Computed values

[PBEsol] Si: silicon with 2 B and 1 Pt added, and 1 Si removed, in charge state −2, structure c9a906: energy relative to the starting structure = -1.35 eV